gas-phase DEA pathway of NiCl₂(PH₃) with NiCl₂⁻ as the ionic fragment and PH₃ as the neutral fragment
functional: ωB97M-V//ωB97X-D3(BJ)
remark: not checked against measurements
thermochemical threshold at 0 K: -2.19 eV